First-principles data

Crystal	Symmetry	Method	Computed least direct gap [eV]	Density [g/cm³]	Energy above competing phases [meV/atom]
HgInAlSe4	I-4	HSE06+D3	1.92	5.94	7